{"compound": "(0001) VAlBi surface", "space_group": "P3112, no. 151", "system": "4.8 Å thick film", "method": "DFT-PBE", "workfunction [eV]": 3.92}
{"compound": "(0 0 1) MnP-type tungsten monophosphide surface", "space_group": "Pnma, no. 62", "system": "6.2 Å thick film", "method": "DFT (r2SCAN)", "workfunction [eV]": 4.94}
{"compound": "(11-20) CSi3 surface", "space_group": "R3m, no. 160", "system": "8.3 Å thick film", "method": "DFT-PBE", "workfunction [eV]": 4.55}
{"compound": "Nb2CrFe", "space_group": "P4/mmm", "system": "(110) surface, 6.5 Å film", "method": "DFT-PBEsol", "workfunction [eV]": 4.52}